First-principles data

Sc2HfTe3 in R-3 was studied in r²SCAN, where its net moment equals 0.00 μB per atom.

Within r²SCAN, Zr3Ti2Ir3 in P63/mcm (remark: the magnetic order is undecided) is found to have a largest atomic moment of 0.24 μB, a magnetisation of 0.00 T, a size of the spin polarisation at Fermi level of 0.0 % and a lead of parallel spins over the best other order of -3 meV per magnetic atom.